According to PBEsol ΔSCF on r²SCAN+rVV10 geometries, a surface Hf atom (bonded to 6 O, and to C of the adsorbate; 0.7 Å below the adsorbate-free surface's top heavy atom) beside the adsorbed product of the step GaEt3 → GaEt2* + Et* on clean monoclinic HfO2(-111) surface (areal coverage of 0.76 per square nanometer) (remark: its lab check passed, but had no case like this; the product may have lower forms; less sure for a transition metal in a compound) has a binding energy offset of the hafnium 4f7/2 photoemission peak from the substrate's own peak of -0.43 eV.